r2SCAN-D4//ωB97X-D3(BJ) run on protonolysis reaction MoOCl4(g) + H2O2(g) → MoO(OOH)Cl3(g) + HCl(g) (remark: the same calculation in ωB97M-V missed its lab check on activation energies) finished: activation enthalpy ΔH‡ at 298 K for the singlet pathway from isolated reactants = 2.6 kJ/mol
CCSD(T)//ωB97X-D3(BJ) run on protonolysis reaction BBr3(g) + HCOOH(g) → BBr2OCHO(g) + HBr(g) (remark: the same calculation in ωB97M-V missed its lab check on activation energies; its basis overbinds saddles with such heavy atoms, so the barrier is probably too low) finished: activation enthalpy ΔH‡ at 298 K for the singlet pathway from isolated reactants = -9.6 kJ/mol
ωB97M-V//PBE0-D3(BJ) run on the gas-phase reaction PH2(NEt2) → PH3 + EtN=CHMe (remark: not checked against measurements) finished: enthalpy of activation at 298 K (one step) = 331.4 kJ/mol, ΔG‡ (298 K, 1 bar), one step = 330 kJ/mol, ΔG‡ (500 K, 1 bar), one step = 329 kJ/mol, ΔG‡ (700 K, 1 bar), one step = 328 kJ/mol
ωB97M-V//PBE0-D3(BJ) in PySCF run on gas-phase reaction AlEt2Cl + HF → AlEtFCl + C2H6 (remark: not checked against measurements; the reactants first form a complex; the barrier from the reactants' complex may be much higher) finished: ΔH^‡ at 298 K for one step, referenced to isolated reactants = -22.2 kJ/mol
CCSD(T)//PBE0-D3(BJ) run on gas-phase reaction TaCl4(NHMe) → TaHCl4 + HN=CH2 (remark: not checked against measurements; the saddle lies below the separated products) finished: enthalpy of activation at 298 K (one step) = 183.8 kJ/mol
ωB97M-V//PBE0-D3(BJ) run on gas-phase reaction Al(NEtMe)3 + H2O → Al(NEtMe)2(OH) + HNEtMe (remark: not checked against measurements; the saddle lies below the separated products; the reactants first form a complex; the barrier from the reactants' complex may be much higher) finished: ΔH^‡ at 298 K for one step, referenced to isolated reactants = -57.4 kJ/mol, single-step Gibbs energy of the transition state relative to separated reactants at 298 K and 1 bar = -6 kJ/mol, single-step Gibbs energy of the transition state relative to separated reactants at 500 K and 1 bar = 29 kJ/mol, single-step Gibbs energy of the transition state relative to separated reactants at 700 K and 1 bar = 63 kJ/mol
r2SCAN-D4//PBE0-D3(BJ) run on the gas-phase reaction AlH2(iBu) → AlH3 + Me2C=CH2 (remark: the same calculation in ωB97M-V missed its lab check; the saddle lies below the separated products) finished: enthalpy of activation at 298 K (one step) = 71.9 kJ/mol
PBE0-D3(BJ)//ωB97X-D3(BJ) run on vapor-phase ligand metathesis of GeH4 with SiH2Cl2 giving GeH3Cl and SiH3Cl (remark: not checked against measurements) finished: activation enthalpy ΔH‡ at 298 K for the singlet pathway from isolated reactants = 170.9 kJ/mol
r2SCAN-D4//ωB97X-D3(BJ) run on vapor-phase ligand metathesis of TaF5 with SiH2Cl2 giving TaClF4 and SiH2ClF (remark: not checked against measurements) finished: activation enthalpy ΔH‡ at 298 K for the singlet pathway from isolated reactants = 31.4 kJ/mol
ωB97M-V//PBE0-D3(BJ) run on the gas-phase reaction AlEtCl2 → AlHCl2 + C2H4 (remark: this method missed its lab check) finished: enthalpy of activation at 298 K (one step) = 154.5 kJ/mol, ΔG‡ (298 K, 1 bar), one step = 160 kJ/mol, ΔG‡ (500 K, 1 bar), one step = 163 kJ/mol, ΔG‡ (700 K, 1 bar), one step = 166 kJ/mol
PW6B95-D3(BJ)//ωB97X-D3(BJ) run on the gas-phase reaction CH3CH2SH + cyclo[OSiH2OSiH2OSiH2OSiH2] → CH3CH2SSiH2OSiH2OSiH2OSiH2OH, second reactant: a molecular model of a siloxane ring of four Si; surface modeled: silica (remark: not checked against measurements) finished: activation enthalpy ΔH‡ at 298 K for the singlet pathway from isolated reactants = 121.1 kJ/mol
PW6B95-D3(BJ)//ωB97X-D3(BJ) (ωB97X-V for some structures) run on the gas-phase reaction Ru(cymene) + Si(NH2)4 → RuH(NHSi(NH2)3)(cymene), second reactant: a molecular model of an amino group; surface modeled: silicon nitride; cymene: p-cymene (remark: not checked against measurements; another of the model's groups binds in the highest saddle, which may lie too low) finished: activation enthalpy ΔH‡ at 298 K for the singlet pathway from isolated reactants = -89.5 kJ/mol
RPBE//PBE0-D3(BJ) run on gas-phase reaction Nb((CH3)3CN)(N(CH3)2)3 → Nb((CH3)3CN)(CH3NCH2)(N(CH3)2) + HN(CH3)2 (remark: the same calculation in ωB97M-V missed its lab check on main-group barriers; the saddle lies below the separated products) finished: activation enthalpy at 298 K (one step) = 136.0 kJ/mol
ωB97M(2)//PBE0-D3(BJ) run on gas-phase reaction TaH5 + H2O → TaH4(OH) + H2 (remark: not checked against measurements; the reactants first form a complex; the barrier from the reactants' complex may be much higher) finished: ΔH^‡ at 298 K for one step, referenced to isolated reactants = -48.3 kJ/mol
ωB97M-V//PBE0-D3(BJ) run on gas-phase reaction Ni(CH2CHCH2)Cp → Ni + cyclo[CH(CH2CHCH2)CHCHCHCH] (remark: this method missed its lab check on main-group barriers; the saddle lies below the separated products; the products need a change of spin) finished: activation enthalpy at 298 K (one step) = 191.0 kJ/mol
r2SCAN-D4//ωB97X-D3(BJ) run on vapor-phase ligand metathesis of BBr3 with Al(CH3)3 giving BBr2CH3 and Al(CH3)2Br (remark: not checked against measurements) finished: activation enthalpy ΔH‡ at 298 K for the singlet pathway from isolated reactants = -1.1 kJ/mol
ωB97M-V//ωB97X-D3(BJ) run on the gas-phase silylation Ga(CH3)3 + SiHCl3 → Ga(SiCl3)(CH3)2 + CH4 (remark: not checked against measurements) finished: activation enthalpy ΔH‡ at 298 K for the singlet pathway from isolated reactants = 134.5 kJ/mol
PBE0-D3(BJ)//ωB97X-D3(BJ) run on vapor-phase ligand metathesis of MoO2F2 with Zn(C2H5)2 giving MoO2(C2H5)F and Zn(C2H5)F (remark: not checked against measurements; the saddle lies below the separated products; a lower saddle may exist) finished: activation enthalpy ΔH‡ at 298 K for the singlet pathway from isolated reactants = -7.5 kJ/mol
r2SCAN-D4//PBE0-D3(BJ) run on gas-phase reaction P(NMe2)3 + H2O → P(NMe2)2(OH) + HNMe2 (remark: not checked against measurements; the barrier from the reactants' complex may be much higher) finished: ΔH^‡ at 298 K for one step, referenced to isolated reactants = 107.7 kJ/mol
ωB97M-V//ωB97X-D3(BJ) run on the gas-phase addition RuO4 + H2 → RuH(O)3(OH) (remark: not checked against measurements) finished: activation enthalpy ΔH‡ at 298 K for the singlet pathway from isolated reactants = 243.2 kJ/mol
PBE0-D3(BJ)//ωB97X-D3(BJ) run on gas-phase silylation MoH2Cp2 + SiH4 → MoH2(SiH3)Cp + CpH (remark: not checked against measurements; the saddle lies below the separated products) finished: enthalpic barrier at 298 K from infinitely separated reactants along the triplet reaction path = 195.9 kJ/mol
PBE0-D3(BJ) run on gas-phase reaction NiHI → Ni + HI (remark: not checked against measurements; the saddle lies below the separated products) finished: enthalpy of activation at 298 K (one step) = 145.3 kJ/mol, molar entropy of activation for one step at 298 K and 1 bar = -8 J/(mol K)
PW6B95-D3(BJ)//ωB97X-D3(BJ) run on the gas-phase reaction HfCpCl3 + Si(OH)(NH2)3 → Hf(OSi(NH2)3)Cl3 + CpH, second reactant: a molecular model of a silanol on nitride; surface modeled: silicon nitride (remark: not checked against measurements; another of the model's groups binds in the highest saddle, which may lie too low) finished: activation enthalpy ΔH‡ at 298 K for the singlet pathway from isolated reactants = 17.8 kJ/mol
CCSD(T)//PBE0-D3(BJ) run on the gas-phase reaction SiMe2(OMe)2 + HF → SiMe2F(OMe) + MeOH (remark: not checked against measurements; the barrier from the reactants' complex may be much higher) finished: ΔH^‡ at 298 K for one step, referenced to isolated reactants = 61.5 kJ/mol
ωB97M-V//ωB97X-D3(BJ) run on gas-phase oxidative addition Ir(C2H4)(acac) + H2O → IrH(C2H4)(acac)(OH), acac: acetylacetonate (remark: this method missed its lab check on activation energies) finished: activation enthalpy ΔH‡ at 298 K for the singlet pathway from isolated reactants = -42.5 kJ/mol
optB88-vdW//PBE0-D3(BJ) run on the gas-phase reaction AlH(CH3)Br → Al(CH3) + HBr (remark: the same calculation in ωB97M-V missed its lab check on main-group barriers; the saddle lies below the separated products) finished: activation enthalpy at 298 K (one step) = 236.9 kJ/mol
r2SCAN-D4//ωB97X-D3(BJ) run on gas-phase reaction HfCp2Cl2 + cyclo[NHSiH2NHSiH2] → Hf(NHSiH2NHSiH2Cl)Cp2Cl, second reactant: a molecular model of a silazane ring of two Si; surface modeled: silicon nitride (remark: not checked against measurements; a structure keeps a stray imaginary mode) finished: activation enthalpy ΔH‡ at 298 K for the singlet pathway from isolated reactants = 16.9 kJ/mol
ωB97M-V//ωB97X-D3(BJ) run on the gas-phase ligand exchange WCl6 + SiH2I2 → WCl5I + SiH2ClI (remark: not checked against measurements) finished: activation enthalpy ΔH‡ at 298 K for the singlet pathway from isolated reactants = 134.5 kJ/mol
r2SCAN-D4//PBE0-D3(BJ) run on gas-phase reaction La(NEtMe)3 + NH3 → La(NH2)(NEtMe)2 + HNEtMe (remark: not checked against measurements; the saddle lies below the separated products; the reactants first form a complex; the barrier from the reactants' complex may be much higher) finished: ΔH^‡ at 298 K for one step, referenced to isolated reactants = -41.4 kJ/mol
ωB97M-V//PBE0-D3(BJ) run on the gas-phase reaction Al(N(CH3)2)2F → AlH(N(CH3)2)F + CH3NCH2 (remark: this method missed its lab check on main-group barriers) finished: activation enthalpy at 298 K (one step) = 174.9 kJ/mol
r2SCAN-D4//ωB97X-D3(BJ) run on the gas-phase oxidative addition IrCl(CO)3 + H2 → IrH2Cl(CO)3 (remark: the same calculation in ωB97M-V missed its lab check on activation energies) finished: activation enthalpy ΔH‡ at 298 K for the singlet pathway from isolated reactants = 43.6 kJ/mol
r2SCAN-D4//ωB97X-D3(BJ) run on gas-phase reaction Ru(cyclo[CHCHCHCHN])(EtCp) + Si(OH)(OSiH3)3 → Ru(EtCp)(OH) + Si(OSiH3)3(cyclo[NCHCHCHCH]), second reactant: a molecular model of a lone silanol; surface modeled: silica (remark: not checked against measurements; the saddle lies below the separated products) finished: activation enthalpy ΔH‡ at 298 K for the singlet pathway from isolated reactants = 56.3 kJ/mol